Simulation summary

According to RPBE//rev-vdW-DF2, AlClF$_2$(ads) on RuAl(110) with Al/Ru termination (remark: the same calculation in rev-vdW-DF2 missed its lab check on binding energies; some starts fell apart, so it may be short-lived) has a Gibbs free energy change on adsorption (harmonic) at 200 °C and 10 Pa of 0.12 eV, a Gibbs free energy change on adsorption (harmonic) at 300 °C and 10 Pa of 0.37 eV and a Gibbs free energy change on adsorption (harmonic) at 400 °C and 10 Pa of 0.63 eV.

At the RPBE//rev-vdW-DF2 level, Al(N(CH$_3$)$_2$)2Br/Al-terminated D0₂₃-ZrAl$_3$(110) (remark: the same calculation in rev-vdW-DF2 missed its lab check on binding energies) shows a Gibbs free energy change on adsorption (harmonic) at 200 °C and 10 Pa of 0.09 eV, a Gibbs free energy change on adsorption (harmonic) at 300 °C and 10 Pa of 0.41 eV and a Gibbs free energy change on adsorption (harmonic) at 400 °C and 10 Pa of 0.73 eV.

At the r²SCAN+rVV10//rev-vdW-DF2 level, Al(N(CH3)2)Cl2 adsorbed on Al-terminated Ni2Al3(10-11) (remark: the same calculation in rev-vdW-DF2 missed its lab check on binding energies) shows a Gibbs free energy change on adsorption (harmonic) at 200 °C and 10 Pa of -1.60 eV, a Gibbs free energy change on adsorption (harmonic) at 300 °C and 10 Pa of -1.32 eV and a Gibbs free energy change on adsorption (harmonic) at 400 °C and 10 Pa of -1.03 eV.

At the rev-vdW-DF2 level, AlHF$_2$ on Al-terminated NiAl(100) (remark: this method missed its lab check on binding energies) shows a Gibbs free energy change on adsorption (harmonic) at 200 °C and 10 Pa of -1.20 eV, a Gibbs free energy change on adsorption (harmonic) at 300 °C and 10 Pa of -0.94 eV and a Gibbs free energy change on adsorption (harmonic) at 400 °C and 10 Pa of -0.68 eV.

At the r²SCAN+rVV10//rev-vdW-DF2 level, CH3NH2 adsorbed on Al/Cu-terminated η2-CuAl(001) (axes b < c < a) (remark: the same calculation in rev-vdW-DF2 missed its lab check on binding energies) shows a Gibbs free energy change on adsorption (harmonic) at 200 °C and 10 Pa of -0.22 eV, a Gibbs free energy change on adsorption (harmonic) at 300 °C and 10 Pa of 0.02 eV and a Gibbs free energy change on adsorption (harmonic) at 400 °C and 10 Pa of 0.26 eV.